* melt-quenched amorphous InGaZnO4 (quench rate 3 K/ps), Ga atom (bonded to 4 O at 1.81 to 1.90 Å), defect-free, melt-quenched sample 4: r2SCAN (remark: such values missed their lab check; a learned potential made the glass; the sign means little, as η is near 1) ⁷¹Ga C_Q -25.0 MHz, electric-field-gradient (EFG) asymmetry η 0.96
* scission of surface-bound RhCl(PF3) into surface-bound RhCl and PF3 on Rh(211): harmonic transition-state theory on RPBE//rev-vdW-DF2 200 °C forward rate constant, log10(k/s⁻¹) 7.4, 300 °C forward rate constant, log10(k/s⁻¹) 8.2, 400 °C forward rate constant, log10(k/s⁻¹) 8.8, log₁₀(k_−1/s⁻¹), reverse step, per site with θ = 1 for each reacting adsorbate, T = 300 °C 5.9
* a (111) superlattice of perovskite SrTiO3 and CaZrO3, 1 and 1 cation planes in turn, stress-free, space group Pc, pseudocubic axes a ≤ b ≤ c, single domain at 0 K and fixed strain: r2SCAN+rVV10 with PBEsol's Born charges and ε∞ (remark: this method missed its lab check; the cell is polar, so this may be a frozen ferroelectric's response; omits the quantum motion that keeps real SrTiO3 non-polar) orientationally averaged static dielectric constant 58.4, total (electronic + ionic) out-of-plane dielectric constant 56.7, zero-frequency relative permittivity along a 62.6, static permittivity ε_b 56.3, static ε_r along c 56.3
* organosilicate glass (SiCOH) with one methyl group to each Si (modelled as Si22C22O33H66), one HF molecule, at one cell's bottleneck, centred 1.2 Å from the nearest atom of the undisturbed glass, closest contact H to O 1.58 Å: rev-vdW-DF2 on r2SCAN+rVV10 geometries (remark: not checked against measurements; the glass is a bond-switching model; one of the path's saddles is unconfirmed, so the barrier may be too low; a lower path may be missing) permeation activation energy E_P (maximum along the most favorable pathway through the glass, measured from the free gas) -0.12 eV, diffusion barrier (highest point on the lowest-barrier path through the glass, relative to the lowest-energy site) 0.39 eV
* regular Hf-O bond near the interface of monoclinic HfO2(001) on amorphous SiO2, 0.3 Å into the monoclinic HfO2 from interface 1, total charge 0, reaction: Hf-O + H2 → Hf-H + H-O: HISS (remark: one path at one site in one model; not checked against measurements) activation energy of the forward reaction 1.78 eV, reverse energy barrier 0.68 eV, reaction energy 1.10 eV
* interstitial H near the interface of HfO2/SiO2 on Si(110), 2.7 Å into the amorphous SiO2 from interface 3, the second interface of SiO2 with HfO2, bonded to 1 O at charge +1, bonded to 1 Hf at charge -1: r2SCAN (remark: one site in one model; its depth differs with its charge; the same calculation in HSE06 missed its lab check) defect level (+1/-1) above E_V of silicon 0.75 eV
* dissociation step cyclo[CH2CH2CHCHCH]_ads → CpH_ads + H_ads on the NiSi2(111) slab terminated by Si: optB88-vdW//rev-vdW-DF2 (remark: not checked against measurements) reaction energy relative to isolated adsorbed species, without coadsorbate interactions 0.17 eV
* gas-phase reaction W(NtBu)2I2 → W(NtBu)2I + I: r2SCAN-D4//PBE0-D3(BJ) BDE_298 314.8 kJ/mol
* F/NH-terminated β-Si3N4(0001) (6.0 F/nm², 6.0 NH/nm²), etch step (*N)2SiF2 + HF(g) → (*N)SiF3 + *NH (HF breaking the Si-N back bond; once the site has reacted with 1 HF; the site also has a dative bond to *NH2), in-plane cell area of 1.50 nm²: transition-state theory on HSE06-D3(BJ)//r2SCAN+rVV10 with a ωB97M-V cluster correction (remark: r2SCAN+rVV10 missed its lab check on barriers; a lower adsorbed state, with the proton already passed, may exist) common logarithm of the rate coefficient in s⁻¹ for crossing the barrier from the adsorbed state at 25 °C -4.9, common logarithm of the rate coefficient in s⁻¹ for crossing the barrier from the adsorbed state at 250 °C 2.3, common logarithm of the rate coefficient in s⁻¹ for crossing the barrier from the adsorbed state at 600 °C 6.1
* reactant complex of the gas-phase oxidative addition Ir(C2H4)(acac) + HCl → IrH(C2H4)(acac)Cl, singlet; acac: acetylacetonate: r2SCAN-D4//ωB97X-D3(BJ) (remark: not checked against measurements) H(298 K) − ΣH(free reactants, 298 K) -96.3 kJ/mol
* bixbyite In2O3(111) with 3.4 bridging OH nm⁻², after Br substitution of 3.4 OH nm⁻², reaction OH(surface) + HBr(g) → Br(surface) + H2O(g), cell area 1.78 nm²: rev-vdW-DF2//r2SCAN+rVV10 (remark: not checked against measurements) coverage-averaged reaction energy, 0 → this coverage -0.79 eV, mean ΔE_rxn from 2.3 nm⁻² up to this coverage -0.38 eV
* amorphous In-Ga-Zn oxide (In:Ga:Zn = 5:1:3), In atom (neighbours O at 2.11, 2.17, 2.17, 2.18, 2.29 and 2.32 Å; nearest metal Zn at 3.25 Å; 5.1 Å from the defect) at an O vacancy (charge +1; the missing O was bonded to 3 In and 1 Zn; nearest metals In at 1.9 Å, In at 2.1 Å, In at 2.7 Å, Zn at 2.7 Å and In at 3.6 Å): HSE06 on r2SCAN geometries (remark: not checked against measurements; a learned potential made the glass; it may ionize in a larger cell; this method's Ga and In couplings were 30 to 70% too small in two measured radicals; the isotropic part lacks core polarization; this form is never the stable one in HSE06) ¹¹⁵In Fermi contact hyperfine coupling 70.2 MHz, smallest-magnitude principal value of the ¹¹⁵In hyperfine tensor 68.0 MHz, middle eigenvalue of the In-115 hyperfine matrix (ordered by magnitude) 68.1 MHz, largest-magnitude principal value of the ¹¹⁵In hyperfine tensor 74.4 MHz
* amorphous SiO2 surface bearing 4.1 OH groups per nm², reaction HCOOH → O2CH* + H* (by O-H scission, opening one of the surface's Si-O bonds), supercell area of 1.45 nm²: r2SCAN+rVV10 (remark: one patch of a glass that a learned potential made; the slab has a lower form) H–O separation at the saddle point for the bond that forms 1.05 Å, O–Si separation at the saddle point for the bond that forms 1.77 Å, d_TS(O–H) of the bond cleaved in the reaction 1.43 Å, d_TS(O–Si) of the bond cleaved in the reaction 2.14 Å, minimum possible magnitude of the transition state's imaginary frequency 118 cm-1
* gaseous AlMe2, name: dimethylaluminium: ωB97M-V//ωB97X-D3(BJ) Al-centred 3p character of the orbital holding the additional electron in the structurally relaxed anion 36 %, Al-centred 3s character of the orbital holding the additional electron in the structurally relaxed anion 34 %, C-centred 2p character of the orbital holding the additional electron in the structurally relaxed anion 10 %, H-centred 1s character of the orbital holding the additional electron in the structurally relaxed anion 6 %, C-centred 2s character of the orbital holding the additional electron in the structurally relaxed anion 4 %, fraction of the excess-electron orbital not spanned by the occupied free-atom shells at the anion equilibrium geometry 10 %
* zincblende AlAs (space group No. 216), carbon substituting for aluminum, q = -1, defect density 1×10²⁰ cm⁻³, without phonon-carrier scattering: r2SCAN + T-matrix and Boltzmann transport (remark: this method missed its lab check on dopants that give free carriers; the defect's scattering is probably a little low) k_L (T = 300 K, boundary scattering length 20 nm) 7.47 W/(m K), k_L (T = 300 K, boundary scattering length 100 nm) 16.2 W/(m K), k_L (T = 300 K, boundary scattering length 1000 nm) 28.2 W/(m K)
* baddeleyite-type HfO2, phosphorus substituting for hafnium, spin state with total moment 0 μB for defect charge +1 and 1 μB for defect charge 0, metastable form of the defect at charge 0: HISS (remark: one charge is never the lowest (negative U); such values missed their lab check) reorganization energy in charge state +1, from the optimized geometry of charge state 0 1.43 eV, Huang–Rhys factor S for relaxation in charge state +1 from the geometry of charge state 0 45, effective harmonic phonon energy of the q = +1 potential energy curve in the +1/0 configuration coordinate diagram 28 meV, effective harmonic phonon energy of the q = 0 potential energy curve in the +1/0 configuration coordinate diagram 27 meV